DFT results

Task: estimate the RPBE//r2SCAN+rVV10 result for the reaction HF(g) → HF(surface, split or whole) on hydroxylated monoclinic HfO2(-111) at 2.3 terminal and 2.3 bridging OH per 100 Å², after adsorbing 3.1 HF per 100 Å² (in-plane supercell area: 1.31 nm2) (remark: not checked against measurements).
Answer: ΔEr averaged over coverage from 0 to this value -1.19 eV and avg. reaction energy, initial coverage 1.5 nm⁻², final coverage as stated -1.09 eV